Formula; Space group; Case; Theory; Remark; Surface formation energy [J m-2]
trigonal Cu4Ca2SiGe (10-10) surface; P-3m1; film thickness 7.1 Å; PBEsol; -; 1.41
tetragonal Co2La2Mg (100) surface; P4/mbm; film thickness 10.9 Å; rVV10; doubtful: it includes the strain energy of another functional's geometry; 1.06
trigonal Ag2PtMg6 (10-10) surface; P-3m1; film thickness 8.1 Å; r2SCAN; doubtful: the cells may differ in a second way, such as a distortion that only some of them made, so their differences needn't come from the stated change; 0.93
monoclinic In2Nb5 (100) surface; C2/m; film thickness 14.9 Å; r2SCAN; -; 2.02
orthorhombic CuY2Se (100) surface; Cmcm; film thickness 11.6 Å; PBEsol; -; 1.29
orthorhombic Ge3C2 (110) surface; Imm2; film thickness 11.4 Å; PBEsol; -; 1.70
orthorhombic Mo2WTa2 (010) surface; Fmm2; film thickness 6.8 Å; r2SCAN; -; 3.02
monoclinic La3NTeSe (110) surface; P21/m; film thickness 11.4 Å; PBEsol; -; 0.74